Calculated properties

hydrolysis of Si(OH)2F–OSi(OH)3 (a cluster mimicking SiO2) at the Si–O bond promoted by HF(aq), extra explicit waters: 3, etchant: 1 M, mechanism: associative by ωB97M-V/SMD//B3LYP-D4 (remark: this method missed its lab check; the change with temperature is unreliable) -> effective activation Gibbs energy at 80 °C (maximum rise above the lowest preceding minimum, reactants included) 91.0 kJ mol⁻¹, log10 of the reaction rate per bond in 1/s from the Eyring equation at 80 °C with 1 M etchant -0.6
the aqueous cleavage of the In-N bond of In(OH)2(H2O)-NHIn(OH)2(H2O) (a cluster model of InN) by acid hydrolysis with H3O⁺, 3 further explicit waters, etchant at 1 mol/L, hydrolysis by ωB97M-V/SMD//B3LYP-D4 (remark: this method missed its lab check; the change with temperature is unreliable; the metal has fewer neighbors than in many solids, so may react far more easily than its film; the metal may hold too few waters; ωB97M-V's barriers on metals are below measured ones; forms with a further bridge, which can be much lower, were left out) -> effective activation Gibbs energy at 80 °C (maximum rise above the lowest preceding minimum, reactants included) 78.1 kJ mol⁻¹, log10 of the reaction rate per bond in 1/s from the Eyring equation at 80 °C with 1 M etchant 1.3, effective activation Gibbs energy at 160 °C (maximum rise above the lowest preceding minimum, reactants included) 79.8 kJ mol⁻¹, log10 of the reaction rate per bond in 1/s from the Eyring equation at 160 °C with 1 M etchant 3.3
aqueous oxidation of the Si-H bond of Si(OSiH3)(SiH3)2-H (a cluster model of silicon's native oxide) by peracetic acid, 3 additional explicit water molecules, 1 M etchant, stepwise oxidation by ωB97M-V/SMD//B3LYP-D4 (remark: this method missed its lab check; the change with temperature is unreliable) -> effective activation Gibbs energy at 80 °C (maximum rise above the lowest preceding minimum, reactants included) 117.0 kJ mol⁻¹, log10 of the reaction rate per bond in 1/s from the Eyring equation at 80 °C with 1 M etchant -4.4
silicon nitride wet-etch step in which H2O cleaves the Si-N bond of the model cluster Si(NHSiH3)(OH)2-NHSiH3 in aqueous solution, 3 additional explicit water molecules, pure water, associative mechanism by ωB97M-V/SMD//B3LYP-D4 (remark: this method missed its lab check; the change with temperature is unreliable; ωB97M-V's Si-N barriers are far below those from measured etch rates) -> effective activation Gibbs energy at 80 °C (maximum rise above the lowest preceding minimum, reactants included) 105.7 kJ mol⁻¹, log₁₀(k_TST/s⁻¹) per bond (pure H₂O, 80 °C) -2.8, effective activation Gibbs energy at 160 °C (maximum rise above the lowest preceding minimum, reactants included) 123.3 kJ mol⁻¹, log₁₀(k_TST/s⁻¹) per bond (pure H₂O, 160 °C) -1.9
aqueous-phase Ge-O bond scission by HF in the SiGe oxide model cluster Ge(OH)2F-OSiH3, extra explicit waters: 3, etchant: 1 M, mechanism: associative by ωB97M-V/SMD//B3LYP-D4 (remark: this method missed its lab check; the change with temperature is unreliable) -> effective activation Gibbs energy at 80 °C (maximum rise above the lowest preceding minimum, reactants included) 37.9 kJ mol⁻¹, log10 of the reaction rate per bond in 1/s from the Eyring equation at 80 °C with 1 M etchant 7.3
hydrolysis in liquid water of the Si–C linkage of a Si(OSiH3)(OH)2-CH3 cluster representing a low-dielectric-constant organosilicate, 3 additional explicit water molecules, pure water, associative mechanism by ωB97M-V/SMD//B3LYP-D4 (remark: this method missed its lab check; the change with temperature is unreliable; a lower path may exist) -> effective activation Gibbs energy at 80 °C (maximum rise above the lowest preceding minimum, reactants included) 209.6 kJ mol⁻¹, log₁₀(k_TST/s⁻¹) per bond (pure H₂O, 80 °C) -18.1, effective activation Gibbs energy at 160 °C (maximum rise above the lowest preceding minimum, reactants included) 224.6 kJ mol⁻¹, log₁₀(k_TST/s⁻¹) per bond (pure H₂O, 160 °C) -14.1
reaction of Si(OH)3-OH with the H2PO4⁻ ion in water that breaks the Si-O bond, extra explicit waters: 3, etchant: 1 M, mechanism: associative by ωB97M-V/SMD//B3LYP-D4 (remark: this method missed its lab check; the change with temperature is unreliable) -> effective activation Gibbs energy at 80 °C (maximum rise above the lowest preceding minimum, reactants included) 68.7 kJ mol⁻¹, log10 of the reaction rate per bond in 1/s from the Eyring equation at 80 °C with 1 M etchant 2.7, effective activation Gibbs energy at 160 °C (maximum rise above the lowest preceding minimum, reactants included) 83.5 kJ mol⁻¹, log10 of the reaction rate per bond in 1/s from the Eyring equation at 160 °C with 1 M etchant 2.9
neutral Si–Sn bond hydrolysis in SiH3–SnH3 (SiGeSn cluster model) in water, 3 additional explicit water molecules, pure water, direct pathway without an adduct by ωB97M-V/SMD//B3LYP-D4 (remark: this method missed its lab check; the change with temperature is unreliable) -> effective activation Gibbs energy at 80 °C (maximum rise above the lowest preceding minimum, reactants included) 83.4 kJ mol⁻¹, log₁₀(k_TST/s⁻¹) per bond (pure H₂O, 80 °C) 0.5, effective activation Gibbs energy at 160 °C (maximum rise above the lowest preceding minimum, reactants included) 93.7 kJ mol⁻¹, log₁₀(k_TST/s⁻¹) per bond (pure H₂O, 160 °C) 1.7
cleavage of the Si–C bond in Si(OH)3-CH3, a molecular model of low-k organosilicate glass, by the F⁻ ion in water, extra explicit waters: 3, etchant: 1 M, mechanism: associative by ωB97M-V/SMD//B3LYP-D4 (remark: this method missed its lab check; the change with temperature is unreliable) -> effective activation Gibbs energy at 80 °C (maximum rise above the lowest preceding minimum, reactants included) 169.1 kJ mol⁻¹, log10 of the reaction rate per bond in 1/s from the Eyring equation at 80 °C with 1 M etchant -12.1
the aqueous cleavage of the Si-O bond of Si(OSiH3)2F-OSiH3 (a cluster model of SiO2) by water (helped by H2SO4), 3 further explicit waters, etchant at 1 mol/L, its parts already together, associative path by ωB97M-V/SMD//B3LYP-D4 (remark: this method missed its lab check; the change with temperature is unreliable) -> effective activation Gibbs energy at 80 °C (maximum rise above the lowest preceding minimum, reactants included) 87.0 kJ mol⁻¹, log10 k (Eyring, per bond, k in s⁻¹, 80 °C, 1 M preassociated etchant) 0.0, effective activation Gibbs energy at 160 °C (maximum rise above the lowest preceding minimum, reactants included) 103.9 kJ mol⁻¹, log10 k (Eyring, per bond, k in s⁻¹, 160 °C, 1 M preassociated etchant) 0.4
H3PO4 attack on a Ge(SiH3)(OH)2-SiH3 cluster representing SiGe with Ge–Si bond rupture in aqueous medium, explicit solvation by 3 extra waters, 1 molar etchant, direct channel, not via an adduct by ωB97M-V/SMD//B3LYP-D4 (remark: this method missed its lab check; the change with temperature is unreliable; ωB97M-V's barriers for Ge and SiGe are far above those from measured etch rates) -> effective activation Gibbs energy at 80 °C (maximum rise above the lowest preceding minimum, reactants included) 171.7 kJ mol⁻¹, log10 of the reaction rate per bond in 1/s from the Eyring equation at 80 °C with 1 M etchant -12.5, effective activation Gibbs energy at 160 °C (maximum rise above the lowest preceding minimum, reactants included) 190.5 kJ mol⁻¹, log10 of the reaction rate per bond in 1/s from the Eyring equation at 160 °C with 1 M etchant -10.0
aqueous oxidation of the Si-Si bond of Si(OSiH3)3-SiH3 (a cluster model of silicon under its native oxide) by peracetic acid, 3 additional explicit water molecules, 1 M etchant, stepwise oxidation by ωB97M-V/SMD//B3LYP-D4 (remark: this method missed its lab check; the change with temperature is unreliable) -> effective activation Gibbs energy at 80 °C (maximum rise above the lowest preceding minimum, reactants included) 98.1 kJ mol⁻¹, log10 of the reaction rate per bond in 1/s from the Eyring equation at 80 °C with 1 M etchant -1.6